Computed values

Q: What does DFT (PBEsol) give for a single Bi atom adsorbed at a close-packed step of V(110) (remark: the adatom is metastable, as it's lower once it enters or rearranges the surface)?
A: The adatom energy at the step bottom relative to the terrace is -0.758 eV.

Task: estimate the RPBE result for a single Ag atom adsorbed at a close-packed step of Al(100).
Answer: adatom energy at the step bottom relative to the terrace -0.112 eV

Task: estimate the RPBE result for a single tantalum adatom at the B-type step edge, with its triangular microfacet, on ruthenium (0001).
Answer: adatom energy at the step bottom relative to the terrace -0.671 eV

Task: estimate the RPBE result for an isolated Bi adatom at the A-type step (square microfacet) of Ir(111).
Answer: adatom energy at the step bottom relative to the terrace -0.860 eV

Q: What does DFT (PBEsol) give for a single Al atom adsorbed at a close-packed step of Ta(110)?
A: The adatom energy at the step bottom relative to the terrace is -0.891 eV.

Task: estimate the RPBE result for an isolated Ir adatom at the A-type step (square microfacet) of Pt(111) (remark: functionals disagree on its spin).
Answer: adatom energy at the step bottom relative to the terrace -1.186 eV

Q: What does DFT (PBEsol) give for a single Pd adatom at an A step (with a square microfacet) of Hf(0001)?
A: The adatom energy at the step bottom relative to the terrace is -0.500 eV.

Q: What does DFT (PBEsol) give for a single Mg atom adsorbed at a close-packed step of Nb(110)?
A: The adatom energy at the step bottom relative to the terrace is -0.581 eV.

Task: estimate the DFT (PBEsol) result for an isolated Ag adatom at the A-type step (square microfacet) of Rh(111).
Answer: adatom energy at the step bottom relative to the terrace -0.695 eV

Q: What does RPBE give for an isolated Ir adatom at the A-type step (square microfacet) of Pd(111) (remark: the adatom is metastable, as it's lower once it enters or rearranges the surface; functionals disagree on its spin; the slab's magnetism may be an artefact)?
A: The adatom energy at the step bottom relative to the terrace is -1.122 eV.

Task: estimate the RPBE result for an isolated Ag adatom at the A-type step (square microfacet) of Zn(0001).
Answer: adatom energy at the step bottom relative to the terrace -0.729 eV

Task: estimate the RPBE result for a lone Zr adatom at a B-type step edge on the Zr(0001) surface (remark: the program warned about an electronic state; the slab's magnetism may be an artefact).
Answer: adatom energy at the step bottom relative to the terrace -1.065 eV

Q: What does RPBE give for an isolated Pt adatom at the A-type step (square microfacet) of Ni(111)?
A: The adatom energy at the step bottom relative to the terrace is -0.981 eV.